Calculated properties

- MoZr4N5 [R-3m, no. 166]: rMS-RPBEl formation energy from the elements -1.3 eV/atom
- PbCl2F [I4/mmm, no. 139]: PET-MAD-S 1.6 (machine-learned potential) formation energy from the elements -1.4 eV/atom
- VBiBa2N4 [P4mm, no. 99]: MS2 (remark: doubtful: it includes the strain energy of another functional's geometry) formation energy from the elements -0.4 eV/atom
- SrRhIrGe2 [I-4m2]: DFT-PBEsol formation energy from the elements -0.7 eV/atom
- ScYCs2O4 [P-3m1, no. 164]: DFT-r2SCAN formation energy from the elements -2.9 eV/atom
- Mn4TaTi [F-43m, no. 216]: LAK (remark: doubtful: it includes the strain energy of another functional's geometry) formation energy from the elements 0.2 eV/atom
- PdCo2Os4Mn [I4/mmm, no. 139]: DFT-r2SCAN (remark: doubtful: it relaxed to a cell whose proportions differ from the given one's by over 8%) formation energy from the elements 0.4 eV/atom
- C8H10O4 [P21, no. 4]: rVV10 formation energy from the elements -0.4 eV/atom
- TiPt [P4/mmm, no. 123]: DFT-r2SCAN formation energy from the elements -1.0 eV/atom
- RuKO3 [P21/c, no. 14]: DFT-HSE06 formation energy from the elements -1.3 eV/atom
- VZnCd2In3 [C2/m]: DFT-HSE06 formation energy from the elements 0.1 eV/atom
- Ir3PdGeSi3 [R3, no. 146]: DFT-r2SCAN formation energy from the elements -0.4 eV/atom
- GdSbO4 [I41/a]: DFT-PBEsol formation energy from the elements -2.4 eV/atom
- HgSnPb3Te5 [R3m, no. 160]: DFT-r2SCAN formation energy from the elements -0.4 eV/atom
- Cr2V3 [I4/mmm, no. 139]: SevenNet-l3i5 (machine-learned potential) formation energy from the elements -0.1 eV/atom
- CaFeAgSi2 [I-4m2]: DFT-r2SCAN (remark: not the ground state; doubtful) formation energy from the elements -0.2 eV/atom
- rhombohedral TiBaO3: vdW-DF-C09 formation energy from the elements -3.6 eV/atom [measured: TiBaO3 (P4mm): formation enthalpy -1659.8 kJ/mol (298 K)]
- Ni5PdCo3Fe3 [Pmm2, no. 25]: PET-OMat-S (machine-learned potential) formation energy from the elements 0.0 eV/atom
- MgCdZn4P4 [C2/m]: DFT-r2SCAN formation energy from the elements -0.3 eV/atom
- NbHf2Se2Te4 [P3m1, no. 156]: HSE06+D3(BJ) (remark: doubtful: it includes the strain energy of another functional's geometry) formation energy from the elements -1.0 eV/atom
- Au8Zr [I4/mmm, no. 139]: MACE-MPA-0 (machine-learned potential) formation energy from the elements -0.2 eV/atom
- Pd6AlSb [Amm2]: PET-OMat-S (machine-learned potential) formation energy from the elements -0.5 eV/atom
- Pb4CaS5 [I4/m, no. 87]: SCAN (remark: doubtful: it includes the strain energy of another functional's geometry) formation energy from the elements -1.0 eV/atom
- Ti2Zr3Si3 [Cmcm, no. 63]: DFT-PBEsol formation energy from the elements -0.8 eV/atom
- ordered ZnSe0.25S0.25Te0.5 [Aem2, no. 39]: PET-MAD-S 1.6+D3(BJ) (machine-learned potential) formation energy from the elements -0.7 eV/atom
- Ta5C3P2 [R-3m]: PET-OMAD-S (machine-learned potential) formation energy from the elements -0.8 eV/atom
- ordered Au2HfSe2.5S0.5 [Pm, no. 6]: DFT-r2SCAN (remark: doubtful: it includes the strain energy of another functional's geometry) formation energy from the elements -0.6 eV/atom
- SnCsS3 [P-1, no. 2]: DFT-PBEsol formation energy from the elements -0.8 eV/atom
- GaNb6Ge [Pm-3, no. 200]: DFT-HSE06 (remark: doubtful: it includes the strain energy of another functional's geometry) formation energy from the elements -0.3 eV/atom
- AuZrSc4 [P4/mmm, no. 123]: DFT-PBEsol formation energy from the elements -0.2 eV/atom
- SnSe3 [P4/nmm, no. 129]: DFT (LDA) (remark: doubtful: it includes the strain energy of another functional's geometry) formation energy from the elements -0.1 eV/atom
- NbCuNi [Pma2]: DFT-PBEsol formation energy from the elements -0.1 eV/atom